Computed values

Within r2SCAN meta-GGA, Sr<sub>3</sub>MgIn<sub>3</sub> intermetallic (C2/m) is found to have a ρλ figure of merit along the worst transport axis of 46.6 ×10⁻¹⁶ Ω m².
Within r2SCAN meta-GGA, TiVCrMn intermetallic (P4mm) is found to have a ρλ figure of merit along the worst transport axis of 15.4 ×10⁻¹⁶ Ω m² and a spin polarization P of the electric current of -29 %.